Calculated properties

Q: What does HSE06//r2SCAN+rVV10 give for Ge(100)-(2×1) with singly Cl-capped dimer atoms and 3.1 O/nm² adsorbed (1.28 nm² cell) (remark: a rebuilt layer, which a real surface needn't reach; r2SCAN+rVV10 missed its lab check on level shifts)?
A: The shift of the vacuum level from the unmodified surface (against the potential deep in the slab) is 0.10 eV.

Q: What does RPBE//r2SCAN+rVV10 give for diamond(111), with one H on each top C atom, after replacing 1.1 H per nm² by Cl (0.88 nm² cell) (remark: r2SCAN+rVV10 missed its lab check on level shifts)?
A: The shift of the vacuum level from the unmodified surface (against the potential deep in the slab) is 0.45 eV.